Simulation summary

Compound  Symmetry  System  Theory  Net moment [μB per atom]
Ir₂Co  C2/m  (1 0 0) face, 9.3 Å thick layer  HSE06 hybrid DFT  1.25